Simulation summary

Formula & Space group & System & Functional & Theoretical band gap [eV] \\
\hline
Ta$_2$W & P-1, no. 2 & - & HISS & 0.00 \\
Al5P2AsN2 & I-4m2 & at 6 GPa & DFT-PBEsol & 1.00 \\
SnCdLi$_2$Br$_6$ & R3, no. 146 & +0.75% biaxial strain in the (10-10) plane & M06-SX & 3.63 \\
C$_6$N$_6$O$_3$ & P6$_3$/m, no. 176 & - & DD-r2SCANH & 5.17 \\